Compound; Space group; System; Functional; Remark; Result; experiment
NbZrF6; Fm-3m; neutral Zr on the Nb site (Zr(Nb)), vs. pure elements, 32 atoms/cell; r2SCAN; -; formation energy -3.08 eV; -
SiGe5; I-4m2; (100) surface, 8.0 Å film, hydrogen-capped; PBE; -; electron affinity 3.24 eV; -
NbHfS4; P-3m1; neutral S vacancy (V(S)) (next to 3 Hf), 24-site supercell; rev-vdW-DF2; -; density of states within about 0.4 eV of the Fermi level 0.527 states/eV per atom; -
ScInO3; R-3; (0001) surface, 14.2 Å film; LDA; -; ionization energy 6.52 eV; -
zinc-blende GaSb; -; neutral Ga vacancy (V(Ga)), 32-site supercell; PBE; doubtful; "net spin moment of the cell 0.000 μB; largest spin moment on one atom 0.000 μB"; -
MoTiN2; C2/m; neutral N vacancy (V(N)) (next to 2 Mo and 4 Ti), 32-site supercell; PBEsol; -; "mean outward shift of the defect site's first shell of neighbours 0.049 Å; largest shift of a host atom 0.075 Å"; -
BiLiI4; Imma; (1 1 0) face, 9.4 Å thick film; PBEsol; -; electron affinity 4.33 eV; -
Cu2Rb2Cl3Br3; Cm; -; PBEsol; -; mean distance from Rb to its 11 nearest neighbours 3.547 Å; -
α-SnO; P4/nmm; sheet, 2 layers; LDA; -; ionization energy 4.55 eV; SnO (P4/nmm): ionisation energy 4.65 eV (film, p-type, measured in air, photoelectron spectroscopy in air)
La; I4/mmm; substitutional Y (Y(La)), site fraction 1/36; PBEsol; -; "lattice constant a 3.619 Å; lattice constant c 5.141 Å; mean distance from the doped site to its 12 nearest neighbours 3.632 Å; change in volume per atom -0.225 %"; -
Zn2CdS3; Cmc21; -; PBE; -; formation energy -0.74 eV per atom; -
Ga3PAs2; Cm; substitutional Ge on the P site (Ge(P)), site fraction 1/6; r2SCAN; doubtful: it includes the strain energy of another functional's geometry; substitution energy 1.64 eV; -
rock-salt PbTe; Fm-3m; (001) surface, 19.3 Å film; optB88-vdW; -; ionization energy 4.94 eV; PbTe (Fm-3m): ionisation energy 5 eV (sum of gap and electron affinity)
SnGeSi; C2/m; (0 0 1) face, film thickness: 5.3 Å, termination: H; PBEsol; -; electron affinity 3.64 eV; -
ZrOS; P213; (001) surface, 5.7 Å film; RPBE; doubtful: it includes the strain energy of another functional's geometry; surface energy 1.19 J/m²; -
Hg6SSe2Te3; P3m1; neutral Se vacancy (V(Se)) (site 2 of 2), 36-site supercell; r2SCAN; -; "mean outward shift of the defect site's first shell of neighbours -0.026 Å; largest shift of a host atom 2.136 Å"; -